Q: What does DFT (PBE) give for TaSbO5 (I4mm, #107) (under 7.5 GPa)?
A: The ΔV/V is -6.023 %.

Q: What does HSE06 hybrid DFT give for PbCd2GeO6 (R3, #146)?
A: The theoretical minimum direct band gap is 1.334 eV.

Task: estimate the MEAM (force field) result for B2 AlCo (Pm-3m, #221) (ε_[001] = +1.5%, uniaxial).
Answer: elastic strain energy 1.609 meV atom⁻¹ and uniaxial normal stress (compression negative) 2.904 GPa

Task: estimate the DFT-LDA result for NbMnAs2 (P-3m1, #164) (biaxial ε∥ = -2%, (0001) plane).
Answer: N(E) within ~0.2 eV of EF 0.568 states/eV per atom, average vF 2.891 10⁵ m/s, spin polarization P close to the Fermi level -11.75 % and maximum local spin moment 1.965 μ_B

Q: What does PET-OMat-S (machine-learned potential) give for Zn2MgO3 (Cm, #8) (under uniaxial strain of +2.4% in the [100] direction, other dimensions fixed)?
A: The elastic strain energy is 3.935 meV atom⁻¹ and the uniaxial normal stress (compression negative) is 4.207 GPa.

Q: What does r2SCAN+rVV10 give for Mo3TaN4 (R-3m, #166)?
A: The theoretical bandgap is 0.00 eV.

Q: What does DFT (PBEsol) give for Y2Sc3N5 (C2/m) (+1.6% uniaxial strain along [100])?
A: The maximum distance from N to its first-shell neighbors is 2.407 Å and the ⟨ε⊥⟩ is -0.303 %.

Task: estimate the DFT (PBE) result for WSiAs (P4/nmm, #129).
Answer: lowest zone-centre optic mode frequency (negative when imaginary) 112.3 cm⁻¹

Q: What does PET-OMat-S (machine-learned potential) give for ZrHf (P-6m2, #187)?
A: The ΔHf is 0.00 eV/atom.

Task: estimate the DFT-LDA result for AlAgC2O6 (R-3, #148) (remark: doubtful).
Answer: conduction-band effective mass 1.28 m₀

Q: What does HSE06@PBE give for Mg2GeSiN4 (Pc, #7) (under 10 GPa)?
A: The theoretical bandgap is 5.34 eV.

Task: estimate the r2SCAN meta-GGA result for HfZr3O8 (Pmm2, #25) (ε_[001] = +1%, uniaxial) (remark: doubtful).
Answer: harmonic average of the effective mass of holes over crystal directions 1.291 m₀